Calculated properties

PET-OMAD-S (machine-learned potential) predicts that RbAuS2 (space group Cmcm) has a formation energy per atom of -0.6 eV atom⁻¹.